| Compound | Symmetry | System | Functional | Net p spin on the atom (in its PAW sphere) [electrons] |
|---|---|---|---|---|
| α-quartz silicon dioxide | P3₂21, no. 154 | pair made of a Ge substitutional on Si and interstitial O, charge +2, spin 1, about C1 symmetry, nucleus: O with 2 Si at 1.57 to 1.65 Å, 3.32 Å from the atom with the most spin | DFT-HSE06 | 0.013 |